DFT (PBEsol) predicts that ordered Cs₀.₅Rb₁.₅PtSb₂ (space group Amm2) has an energy of formation of -0.45 eV per atom.
r2SCAN meta-GGA gives IrMnRuTi (space group P4₂/mmc) a lattice constant a of 4.267 Å, a lattice constant c of 6.213 Å, a density of 11.63 g/cm³ and a mean distance to the nearest neighbour of 2.639 Å.
AM05 predicts that HgKN₃O₆ (space group R3) (remark: doubtful) has a hole mass (harmonic mean over directions) of 1.311 m_e.
r2SCAN meta-GGA predicts that Co₂Si₆Ti (space group P-3m1) (-3% equibiaxial strain in (11-20), other strain components zero) has a mean distance to the nearest neighbour of 2.258 Å, a shortest distance from Ti to its first shell of neighbours of 2.538 Å and a longest distance from Ti to its first shell of neighbours of 2.769 Å.